We ran band alignment (HSE06, as a correction to r²SCAN) on a Ta2HfZnO8(101) slab (P2) (remark: a learned potential puts a cut that couldn't be used 0.22 J/m² lower) and found that its HSE06 conduction band offset relative to cubic SiC is 1.31 eV, its HSE06 hole injection barrier from cubic SiC is 1.96 eV and its HSE06 limiting barrier height for carriers from cubic SiC at the most stable facet is 1.31 eV.